Simulation summary

GGA-PBE predicts that cubic thallium fluorosilicate (space group Fm-3m) has a calculated smallest direct gap of 4.892 eV.

PET-OMat-S (machine-learned potential) gives trigonal AgCuIn2 (space group P-3m1) a volume of 21.6 Å³/atom.

GGA-PBEsol predicts that zinc monoselenide has a Poisson's ratio (Hill average) of 0.309, a longitudinal speed of sound in a polycrystal of 4.402 km/s, a transverse speed of sound in a polycrystal of 2.313 km/s and an elastic Debye temperature of 273.5 K. Experimentally, it has a Poisson's ratio of 0.28 (polycrystal, CVD), a longitudinal speed of sound of 4.37 km/s, a transverse speed of sound of 2.46 km/s and a Debye temperature of 278 K (sphalerite, 0 K).

GGA-PBE predicts that antifluorite dilithium sulfide has a longitudinal speed of sound in a polycrystal of 7.185 km/s, a transverse speed of sound in a polycrystal of 4.487 km/s and an elastic Debye temperature of 590.6 K.

LDA gives diamond-cubic Ge (space group Fd-3m) a density of states within about 0.4 eV of the Fermi level of 0.038 states/eV per atom, a shear modulus (Hill average) of 50.14 GPa, a Young's modulus (Hill average) of 122.1 GPa, an elastic constant C11 of 121.5 GPa, an elastic constant C12 of 47.50 GPa and an elastic constant C44 of 61.48 GPa. When it is measured, the shear modulus is 56.6 GPa (diamond, isotropic polycrystal average), the Young's modulus is 129 GPa, the C11 is 126 GPa (cubic, single crystal), the C12 is 49.23 GPa and the C44 is 66.66 GPa (single crystal, 298 K).

WC predicts that cubic SnSi3C4 (space group P-43m) has a hole mass (harmonic mean over directions) of 0.596 m_e.

PBE0 predicts that zinc-blende CdS (space group F-43m) (+1% biaxial strain in the (111) plane) has a calculated band gap of 2.78 eV. Measurements on unstrained CdS (sphalerite, F-43m) find a band gap of 2.4 eV.

r²SCAN gives trigonal PdCuSnSb (space group P3m1) (on the lattice of PdAuSnSb) a density of states within about 0.2 eV of the Fermi level of 0.402 states/eV per atom, a mean Fermi velocity of 8.716 10⁵ m/s, a Drude plasma energy (mean over directions) of 6.474 eV, a Drude plasma energy (in the basal plane) of 6.894 eV, a Drude plasma energy (along c) of 5.541 eV and a resistivity times mean free path, ρλ (mean over directions) of 11.22 10⁻¹⁶ Ω m².

PBE0 gives trigonal B2NP (space group P3m1) (+1.5% biaxial strain in the (0001) plane) a calculated smallest direct gap of 2.627 eV.

PBEsol+SOC predicts that hexagonal trilithium arsenide (space group P6_3/mmc) has a hole mass (harmonic mean over directions) of 0.434 m_e.

GLLB-SC gives tetragonal Cd2SSe (space group P-4m2) (+2% uniaxial strain along [001], other dimensions held) a calculated smallest direct gap of 1.731 eV.

GGA-PBE predicts that rhombohedral KAsS2 (space group R-3m) (remark: without LO-TO splitting) has a top optical phonon of 271 cm-1.